First-principles data

crystal; space group; system; theory; remark; effective mass of electrons [m_0]
ordered CdIn1.5Ga0.5O4; R-3m, No. 166; -; PBEsol+D3(BJ); -; 0.15
Pt2SnS2Te3Se; -; sheet, uniaxial strain ε_xx = -1.2%, x ∥ shortest lattice vector; r²SCAN+rVV10; -; 0.89
Ba2LaTaO6 (barium lanthanum tantalum oxide); Pmm2, No. 25; 2 GPa; GGA-PBEsol; doubtful: two programs disagree under PBEsol; 2.01
CaB2SnO6; R-3, No. 148; 16 GPa; GGA-PBE; -; 0.77
SrAl2HfO6 (strontium aluminum hafnium oxide); Imm2, No. 44; -; GGA-PBE; -; 1.20
ordered In0.5Al1.5O3; R3, No. 146; -; LDA; -; 0.38
ordered Cd0.5Mg0.5CS3; R-3, No. 148; +1% equibiaxial strain in (0001); GGA-PBE; -; 0.52
Sr2HfSnO6 (strontium hafnium tin oxide); P4/mmm, No. 123; -; GGA-PBE; -; 0.31